Calculated properties

- ordered Sn0.5Ge0.5Te in C2, neutral Ge antisite on the Sn site (site 3 of 3), 36-atom cell: r²SCAN mean outward shift of the defect site's first shell of neighbours -0.066 Å, largest shift of a host atom 0.098 Å
- Pt5SnSb in P4/mmm, Pb replacing Sb, 1 in 4: GGA-PBEsol substitution energy 0.8 eV